crystal & symmetry & system & functional & result \\
\hline
Pt3PdGeSi3 & Pm & -0.5% biaxial strain in the (100) plane & PBEsol & computed band gap 0.00 eV \\
KSrCO3F & P-6m2 & uniaxially strained by -0.75% along [0001] & PBEsol & low-frequency dielectric constant 15.6 \\
MgZnSe2 & P3m1 & - & PBEsol & lowest Γ-point phonon frequency excluding acoustic modes (imaginary reported as negative) 22.59 cm⁻¹; mean high-frequency relative permittivity 5.953; directionally averaged long-wavelength refractive index 2.440 \\
ordered W0.25Mo0.75Se2 & P-6m2 & +1% isotropic strain within the (0001) plane & PBE0@PBE & computed smallest valence-to-conduction band gap at the same k-point 2.505 eV \\
CdSiCl6 & - & nanosheet & SCAN & computed smallest valence-to-conduction band gap at the same k-point 4.308 eV \\
Zn2SSe & R-3m & - & PBE & electronic DOS in a window of about ±0.2 eV centered on the Fermi energy 0.215 states/eV per atom; ⟨vF⟩ 3.821 10⁵ m/s \\
Y2Ni8GaAl & Cmmm & +1% biaxial strain in the (010) plane & PET-OMat-S (machine-learned potential) & elastic strain energy 2.303 meV per atom; avg. in-plane stress (+ = tension) 2.561 GPa \\
NbMoV2O8 & Pmmm & -0.8% biaxial strain in the (001) plane & PBE & total magnetic moment per atom 0.32 μ_B/atom \\